First-principles data

HfGe2, (100) film, about 8 Å thick, with Pb for the outermost Ge
functional: r²SCAN
near-Fermi-level density of states (DOS, window half-width ≈ 0.2 eV): 0.542 states/eV per atom

SrZn2In (space group R3m)
functional: rev-vdW-DF2
near-Fermi-level density of states (DOS, window half-width ≈ 0.2 eV): 0.449 states/eV per atom
avg. Fermi velocity vF: 6.379 10⁵ m/s

NbRh3 (space group Pm-3m), (311) surface, 5.8 Å film
functional: r²SCAN+rVV10
near-Fermi-level density of states (DOS, window half-width ≈ 0.2 eV): 0.996 states/eV per atom

Y6CSe5(010) surface (space group C2/m), film thickness 17.8 Å
functional: HSE
near-Fermi-level density of states (DOS, window half-width ≈ 0.2 eV): 0.473 states/eV per atom